Simulation summary

With r²SCAN, we obtain for the jump of one matrix titanium atom into an adjacent vacant titanium site in TiSi (space group Pnma) (migration path of 3.19 Å, initial-to-final site vector (-0.35, 0.5, 0.26) in crystal coordinates) (remark: not checked against measurements) a migration barrier of 3.03 eV. With r2SCAN ΔSCF on r2SCAN+rVV10 geometries, we obtain for a B atom (bonded to 3 F, and to N of the surface) of intact adsorbed BF3 on Si$_3$N$_4$ (amorphous, 4.3 NH$_2$ + 4.3 NH per nm²) (adsorbate coverage of 0.86 per nm²) (remark: not checked against measurements; one small patch, and a learned potential made the glass; the surface is metastable, as it has a lower form) a ΔE$_B$(B 1s) relative to B bound to 3 F in BF$_3$(g) of -4.95 eV, an initial-state contribution to the B 1s core-level shift relative to B bonded to 3 F in gas-phase BF$_3$ of -2.49 eV and a final-state term of ΔBE(B 1s) vs. gas-phase BF$_3$ (reference B bonded to 3 F) of -2.46 eV. With HSE06 on r2SCAN geometries, we obtain for an O atom (bonded to 2 In and 1 Ga at 1.83 to 2.17 Å) in a-In–Ga–Zn–O with cation ratio In:Ga:Zn = 3:2:1 (quenched structure 1, no defects) (remark: such values missed their lab check; a learned potential made the glass) a nuclear quadrupole coupling constant C_Q of ¹⁷O of 5.25 MHz. Calculations on a bismuth substitutional (BiSi) in Si-I (N$_{defect}$ = 1e20 cm^-3, charge state +1, free-carrier scattering omitted) with HSE06 (partly with r2SCAN force constants) + T-matrix and Boltzmann transport (remark: the same calculation in r2SCAN missed its lab check on dopants that give free carriers; from a small supercell, whose images affect the defect strongly) yield an average defect scattering rate of 1 THz phonons from mass contrast alone of 1.5 ns⁻¹, an average defect scattering rate of 1.5 THz phonons from mass contrast alone of 15 ns⁻¹, an average defect scattering rate of 2 THz phonons from mass contrast alone of 210 ns⁻¹, an average defect scattering rate of 3 THz phonons from mass contrast alone of 130 ns⁻¹, an average defect scattering rate of 4 THz phonons from mass contrast alone of 75 ns⁻¹ and an average defect scattering rate of 6 THz phonons from mass contrast alone of 75 ns⁻¹. With PBEsol on HSE06 geometries, we obtain for the vacancy-boron pair (VGa–BGa) in wurtzite GaN (space group P6$_3$mc) (charge 0, spin 3/2, about C1 symmetry, nucleus: Ga with 4 N at 1.92 to 1.95 Å, 5.44 Å from the atom with the most spin) a ⁶⁹Ga quadrupolar coupling constant C$_Q$ of 10.5 MHz and a Voronoi spin population of the atom of -0.002 electrons. Calculations on a C atom (in C9H17N2Zr; bonded to H, 2 C and Zr; one of 5 alike) of reacted ZrCp(NMe2)3 (split into C9H17N2Zr (on O and Zn) and C2H6N (on Ga)) on bare a-InGaZnO$_4$ (adsorbate coverage of 0.86 per nm²) with r2SCAN+rVV10 (remark: one small patch, and a learned potential made the glass; other products may be lower) yield a d(C–H) of 1.08 Å, a length of the shortest carbon–carbon bond of 1.41 Å, a largest bonded C–C distance of 1.42 Å, a d(C–Zr) of 2.53 Å and a perpendicular height above the outermost heavy atom of the adsorbate-free substrate of 3.2 Å. With ωB97M-V with measured sublimation enthalpies, we obtain for the reaction Ir(acac)(CO)2(g) + N2H4(g) → Ir(s) + 1/2 C2H4(g) + 2 HCN(g) + 4 CO(g) + 7/2 H2(g) (acac: acetylacetonate) (remark: this method missed its lab check) a reaction enthalpy ΔH at T = 298 K of 4.59 eV. With LAK on r2SCAN geometries, we obtain for a Ga atom (neighbours O at 1.79, 1.88 and 1.89 Å; nearest metal Ga at 2.73 Å; 2.04 Å from the defect) with the most spin in its sphere at an O vacancy (charge +1; the missing O was bonded to 3 Ga; nearest metals Ga at 1.8 Å, Ga at 2.0 Å, Ga at 2.2 Å, In at 3.3 Å and Ga at 3.4 Å) in amorphous indium-gallium oxide (1:2 In:Ga) (remark: a learned potential made the glass; this form is never the stable one in HSE06) a s-orbital spin population in the atom's PAW sphere of 0.086 electrons, a p-projected spin density integrated over the atomic PAW sphere of 0.099 electrons and a d-projected spin population within the atomic PAW sphere of 0.006 electrons. With r²SCAN, we obtain for amorphous In_1Zn_1O_x (remark: a learned potential made the glass) a P(CN = 3) for O of 17 %, a P(CN = 4) for O of 81 % and a P(CN = 5) for O of 2 %. Calculations on the 17 O atoms (those within 4 Å of the defect) at an O vacancy holding two H (charge 0; as two H on metals; the missing O was bonded to 3 In; nearest metals In at 1.9 Å, In at 2.2 Å, In at 2.3 Å, Zn at 2.9 Å and Zn at 3.2 Å) in a-In–Ga–Zn–O with cation ratio In:Ga:Zn = 4:2:3 with r²SCAN (remark: not checked against measurements; a learned potential made the glass) yield an initial-state contribution to the mean oxygen 1s binding-energy shift from the same atoms in the absence of the defect of -0.05 eV. Calculations on the gas-phase oxidative addition Mo(CH2CHCH2)Cp(CO) + CH3OH → MoH(CH2CHCH2)(CH3O)Cp(CO) with PBE0-D3(BJ)//ωB97X-D3(BJ) (remark: the same calculation in ωB97M-V missed its lab check on activation energies; part of the path wasn't followed, so the barrier may be higher) yield a H(TS) − H(separated reactants) at 298 K on the singlet (S = 0) surface of 3.1 kJ/mol. With CCSD(T)//ωB97X-D3(BJ), we obtain for the gas-phase ion-pair formation e⁻ + GaMe2(GeH3) → GaMe(GeH3)⁺ + CH3⁻ + e⁻ (remark: not checked against measurements) a thermochemical reaction threshold ΔE(0 K) of 9.18 eV.